r2SCAN run on Ga6InAs5Sb2 (space group Imm2, #44), +1% biaxial strain in the (001) plane finished: strain energy = 1.626 meV per atom, mean in-plane normal stress in the tension-positive convention = 1.014 GPa
r2SCAN run on Ga2MgSe2Te2 (space group C2, #5) (remark: doubtful) finished: average electron effective mass = 0.22 m0
r2SCAN run on Ga2AlZn3Y6 (space group Immm, #71), +2.4% uniaxial strain along [001] finished: softest optical mode frequency at q = 0 (negative if unstable) = 56.33 cm⁻¹
optPBE-vdW run on GaRh2Mn (space group Fm-3m, #225) finished: formation energy from the elements = -0.49 eV per atom
r2SCAN run on AuCaF5 (space group P-1, #2), +0.5% biaxial strain in the (001) plane finished: strain energy = 0.156 meV per atom, mean in-plane normal stress in the tension-positive convention = 0.298 GPa
PBEsol run on SnSi3 (space group Cmcm) finished: V/N = 23.1 Å^3/atom
DD-r²SCANH run on SnMg3SrN4 (space group Cm, #8), +2.25% biaxial strain in the (001) plane, other dimensions held finished: calculated lowest direct bandgap = 2.484 eV
mBEEF run on Hf3SnO8 (space group I-42m), +2.4% biaxial strain in the (001) plane finished: strain energy = 20.09 meV per atom, mean in-plane normal stress in the tension-positive convention = 12.32 GPa
r2SCAN run on La2Pt2SbP (space group P3m1) finished: formation energy from the elements = -1.39 eV per atom
PBEsol run on VTa5 (space group P-3m1, #164) finished: bulk elastic modulus = 204 GPa
PBEsol run on Sc4ZrN4 (space group I4/m) finished: room-temperature resistivity = 22.9 μΩ-cm
r2SCAN run on AlPt2Ta (space group P4/mmm, #123) finished: V/N = 15.2 Å^3/atom
BLYP run on RuB (space group P-6m2, #187) finished: electronic density of states near the Fermi level (within about 0.2 eV) = 0.320 states/eV per atom, mean Fermi speed = 6.042 10⁵ m/s
SevenNet-0 (machine-learned potential) run on NbV2ZrN4 (space group P4/mmm, #123) (remark: not the ground state) finished: C44 = 20.44 GPa, Poisson's ratio (Voigt–Reuss–Hill average) = 0.423, vL (polycrystal) = 7.731 km s⁻¹, speed of sound (shear waves, polycrystal) = 2.818 km s⁻¹, θD^el = 436.3 K
HSE06 run on Mo2Zr5 (space group I4/mmm, #139) finished: V/N = 20.6 Å^3/atom
PBEsol run on Ag3Au (space group Pmm2, #25) finished: electronic density of states near the Fermi level (within about 0.2 eV) = 0.253 states/eV per atom, mean Fermi speed = 11.36 10⁵ m/s, direction-averaged ωp = 8.177 eV, orientation-averaged ρλ product = 9.290 10⁻¹⁶ Ω m²
DD-PBE0 run on S (space group C2/m, #12) finished: calculated lowest direct bandgap = 2.078 eV
HISS+SOC run on CdBe5Te6 (space group P31m, #157) finished: calculated energy band gap = 2.69 eV
HSE12s run on Ni2HfSi2 (space group I4/mmm, #139) finished: V/N = 13.3 Å^3/atom
PBEsol+SOC run on CsPtH2 (space group Cmcm) (remark: doubtful: the k-mesh, or the interpolation on it, may be too coarse) finished: electronic density of states near the Fermi level (within about 0.2 eV) = 0.129 states/eV per atom
HISS+SOC run on Au2RbKCs2P2 (space group Pm, #6) finished: calculated energy band gap = 1.45 eV
r²SCAN+D3(BJ)-ATM run on Al3AgTi4 (space group I4/mmm, #139) finished: formation energy from the elements = -0.33 eV per atom
optB88-vdW+SOC run on gamma′-Ni4N finished: magnetization M = 0.25 μB per atom
PBEsol+DMFT run on Ni2PtSi3 (space group P4/mmm, #123) finished: calculated energy band gap = 0.00 eV